Calculated properties

| crystal | symmetry | functional | magnetization M [Bohr magnetons per atom] |
|---|---|---|---|
| KPaS₂ | R-3m, #166 | r2SCAN+rVV10 | 0.00 |